Simulation summary

NaLiSr2Th2Cu5Si5 [R3m], (0001) surface plane / r²SCAN+rVV10 / specific surface energy: 0.44 J/m²